Simulation summary

| crystal | space group | case | theory | remark | net spin magnetisation per cell [μB] | maximum local spin moment [μB] |
|---|---|---|---|---|---|---|
| CaB2N4H16 | C2/m | Si_B center, substituted fraction x = 1/6 | rVV10 | - | 1 | 0.070 |
| Hf4S5Se3 | P3m1 | Sc substituting for Hf (site 2 of 4), 1 in 12 | LDA | doubtful | 0.004 | 0.000 |
| Pt2SnTiS8 | P3m1 | P_S center (site 5 of 8), substituted fraction x = 1/32 | r²SCAN+rVV10 | doubtful | 0.125 | 0.023 |
| ilmenite-type TiZnO3 | R-3 | Ir_Ti center, 25% Ir substitution | HSE06 | - | 1 | 0.625 |
| RbK3Cu2As2 | Pm | Zn substituting for Cu, 1 in 8 | optB86b-vdW | doubtful | 0.087 | 0.006 |
| wurtzite MgSe | P63mc | V_Mg^× center, 36-atom supercell | PBEsol | - | 2 | 0.248 |
| SnSi5C6 | P-4m2 | neutral Sn vacancy, 48-atom cell | PBE0 | doubtful | 2 | 0.273 |
| VLiRb2S4 | Fddd | Sn_V center, substituted fraction x = 1/4 | HLE17 | - | 1 | 0.164 |